PdNi2Cd3 [No. 123] by hybrid DFT (HSE06) => calculated band gap 0.00 eV
Sr2N2Cl [No. 15], -1% (001) biaxial strain by DFT-PBEsol => lowest optical phonon at the zone centre (negative if imaginary) 78.46 cm⁻¹
Ti2PdAl3 [R-3m] by DFT (r2SCAN) => density of states within about 0.2 eV of the Fermi level 0.483 states/eV per atom, spin polarisation near the Fermi level -8.40 %, largest spin moment on one atom 0.997 μB
HfZrSi2As2 [P4mm] by LAK (remark: doubtful) => density of states within about 0.2 eV of the Fermi level 0.300 states/eV per atom
L12 CrNi3, uniaxial strain ε = -2% along [001] by SevenNet-l3i5 (machine-learned potential) => lowest optical phonon at the zone centre (negative if imaginary) 156.7 cm⁻¹
HfPt3S8 [No. 164], in the unit cell of TiPt3S8 by DFT (LDA) => calculated smallest direct gap 0.936 eV
half-Heusler TiPdGe by hybrid DFT (HSE06) => calculated band gap 1.00 eV
Sb2SnSe5 [No. 1], -2.4% (001) biaxial strain by GW (G0W0 from HSE06) => calculated smallest direct gap 2.556 eV